First-principles data

Q: What does PET-OMat-S (machine-learned potential) give for LaBiGa₂O₆ (space group P4/mmm) (P = 6 GPa)?
A: The volume is 11.6 Å³/atom.

Q: What does r²SCAN+rVV10 give for NiTa₂P₃F₃ (space group Cm)?
A: The volume is 16.1 Å³/atom.

Task: estimate the DFT (LDA) result for PbCdSeTe (space group R3m) (-0.8% uniaxial deformation along [0001]).
Answer: volume 26.7 Å³/atom

Q: What does DFT (PBEsol) give for MgCdZn₂O₄ (space group P3m1) (under biaxial strain of -1.5% in the (0001) plane)?
A: The volume is 12.7 Å³/atom.

Q: What does TPSS give for ScGe₂TaO₆ (space group Fm3̄m) (P = 4.5 GPa)?
A: The volume is 12.6 Å³/atom.

Task: estimate the DFT (PBEsol) result for YIn₅N₆ (space group P2/m).
Answer: volume 12.8 Å³/atom

Task: estimate the GFN1-xTB (tight binding) result for Al₃PAs₂ (space group Imm2).
Answer: volume 21.5 Å³/atom

Q: What does DFT (PBE) give for PtAg (space group P4/mmm)?
A: The volume is 16.5 Å³/atom.